Simulation summary

α-cristobalite SiO2(101) with 4.9 single silanols per nm², etch step (*CH2)SiF(CH3)2 + HF(g) + H2O(g) → *CH3 + H2O(g) + SiF2(CH3)2(g) (HF breaking the last Si-C back bond, with H2O as the proton's relay), 1.63 nm² cell; transition-state theory on HSE06-D3(BJ)//r2SCAN+rVV10 with a CCSD(T) cluster correction (remark: r2SCAN+rVV10 missed its lab check on barriers); base-10 logarithm of the first-order rate constant in s⁻¹ for reaction of the adsorbed reactant at 25 °C: -23.8; base-10 logarithm of the first-order rate constant in s⁻¹ for reaction of the adsorbed reactant at 250 °C: -8.4; base-10 logarithm of the first-order rate constant in s⁻¹ for reaction of the adsorbed reactant at 600 °C: -0.1
Ge(111), with one H on each top Ge atom, etch step (*Ge)SiH(OH)2 + HF(g) + H2O(g) → *GeH + H2O(g) + SiHF(OH)2(g) (HF breaking the last Si-Ge back bond, with H2O as the proton's relay), 1.25 nm² cell; transition-state theory on rev-vdW-DF2//r2SCAN+rVV10 (remark: r2SCAN+rVV10 missed its lab check on barriers); base-10 logarithm of the first-order rate constant in s⁻¹ for reaction of the adsorbed reactant at 25 °C: -4.3; base-10 logarithm of the first-order rate constant in s⁻¹ for reaction of the adsorbed reactant at 250 °C: 2.3; base-10 logarithm of the first-order rate constant in s⁻¹ for reaction of the adsorbed reactant at 600 °C: 5.8
hydroxylated α-Al₂O₃(0001), with 15.3 bridging OH per nm², reaction O-H* + O-Al(OMe)2* → (O)2Al(OMe)* + MeOH (later ligand exchange; following O-H* + Al(OMe)3 → O-Al(OMe)2* + MeOH; the grafted Al is bonded to one O and two OH of the surface), periodic cell with a 1.37 nm² cross section; transition-state theory on RPBE//r2SCAN+rVV10 (remark: r2SCAN+rVV10 missed its lab check on barriers); log10 of the barrier-crossing rate constant (k in s⁻¹) at 100 °C: 9.3; log10 of the barrier-crossing rate constant (k in s⁻¹) at 200 °C: 10.1; log10 of the barrier-crossing rate constant (k in s⁻¹) at 300 °C: 10.7; log10 of the barrier-crossing rate constant (k in s⁻¹) at 400 °C: 11.0
Si(100)-(2×1), with one Cl on each dimer atom, etch step (*Si)2SiCl2 + Br(g) → (*Si)SiBrCl2 + *Si• (Br• breaking the Si-Si back bond; once the site has reacted with 1 Cl2), 1.18 nm² cell; transition-state theory on r2SCAN+rVV10 (remark: this method missed its lab check on barriers; includes the strain of a crowded layer; semilocal DFT tends to lower or remove radicals' barriers; the path was followed in a higher electronic state); log10 of the first-order rate constant in s⁻¹ for reaction of the adsorbed reactant at 25 °C: 10.7; log10 of the first-order rate constant in s⁻¹ for reaction of the adsorbed reactant at 250 °C: 11.3; log10 of the first-order rate constant in s⁻¹ for reaction of the adsorbed reactant at 600 °C: 11.6